compound; symmetry; method; remark; result
monoclinic W₂Cr₅V; C2, monoclinic; SevenNet-l3i5 (machine-learned potential); -; "shear modulus (Hill average) 62.89 GPa; Young's modulus (Hill average) 174.2 GPa; highest zone-centre vibration of the computed cell 297.9 cm⁻¹; energy of mixing from V3W and Cr3W in the Immm structure -19.51 meV/atom; Poisson's ratio (Hill average) 0.385; longitudinal speed of sound in a polycrystal 5.546 km/s"
MoCoNi2; Cmcm; MACE-MPA-0 (machine-learned potential); -; "shear modulus (Hill average) 106.8 GPa; Young's modulus (Hill average) 277.9 GPa; Poisson's ratio (Hill average) 0.300; longitudinal speed of sound in a polycrystal 6.254 km/s; transverse speed of sound in a polycrystal 3.340 km/s; elastic Debye temperature 487.9 K"
orthorhombic Mn₅Ge; Cmmm, orthorhombic; MACE-MPA-0 (machine-learned potential); doubtful: it relaxed to a cell whose proportions differ from the given one's by over 8%; "shear modulus (Hill average) 70.00 GPa; Young's modulus (Hill average) 182.9 GPa; Poisson's ratio (Hill average) 0.307; longitudinal speed of sound in a polycrystal 5.473 km/s; transverse speed of sound in a polycrystal 2.890 km/s; elastic Debye temperature 426.5 K"
rhombohedral Ni₂Co₂Fe; R3̄m, rhombohedral; SevenNet-l3i5 (machine-learned potential); -; "shear modulus (Hill average) 80.39 GPa; Young's modulus (Hill average) 207.1 GPa; elastic constant C11 280.6 GPa; elastic constant C12 84.49 GPa; elastic constant C13 85.79 GPa; elastic constant C33 410.3 GPa"
orthorhombic NiCu₂Pt₆WMo₂; Amm2, orthorhombic; MACE-MPA-0 (machine-learned potential); -; "shear modulus (Hill average) 91.43 GPa; Young's modulus (Hill average) 240.5 GPa; highest zone-centre vibration of the computed cell 197.6 cm⁻¹; energy of mixing from Mo2WPt6Cu3 and Mo2WPt6Ni3 in the Cmmm structure 4.491 meV/atom; Poisson's ratio (Hill average) 0.315; longitudinal speed of sound in a polycrystal 4.557 km/s"
HfTi7N8; C2/m; MACE-MPA-0 (machine-learned potential); -; "shear modulus (Hill average) 157.1 GPa; Young's modulus (Hill average) 389.8 GPa; Poisson's ratio (Hill average) 0.240"
monoclinic Mo₂V₂C₃; C2/m, monoclinic; PET-MAD-S 1.6 (machine-learned potential); -; "shear modulus (Hill average) 146.9 GPa; Young's modulus (Hill average) 365.6 GPa; Poisson's ratio (Hill average) 0.244; longitudinal speed of sound in a polycrystal 7.685 km/s; transverse speed of sound in a polycrystal 4.471 km/s; elastic Debye temperature 671.3 K"
Fe3NiGa12; Amm2; MACE-MPA-0 (machine-learned potential); -; "shear modulus (Hill average) 50.80 GPa; Young's modulus (Hill average) 128.6 GPa; highest zone-centre vibration of the computed cell 315.3 cm⁻¹; energy of mixing from NiGa3 and FeGa3 in the P42/mnm structure -5.703 meV/atom; Poisson's ratio (Hill average) 0.266; longitudinal speed of sound in a polycrystal 4.796 km/s"